Computed values

When a C atom (in C4H10GaO3; bonded to 2 H, C and Ga; C-C 1.54 Å, C-Ga 1.97 Å) of the adsorbed product of the step O-GaEt2* + O3 → O-GaEt(CH2CH2-OOOH)* (earlier: GaEt3 binds at O-H and loses Et as C2H6) on hydroxyl-covered β-Ga2O3(010) slab with 5.8 terminal and 5.8 bridging OH per nm² of surface (coverage 0.73 × 10¹⁴ cm⁻²) is calculated with r2SCAN on r2SCAN+rVV10 geometries (remark: the product may have lower forms), the Bader charge of C (ground state) is -0.30 e, the Bader charge of C (with the core hole, counting its charge) is -1.20 e and the adsorbate's gain of Bader electrons with the core hole (which overstates the charge transfer) is 0.17.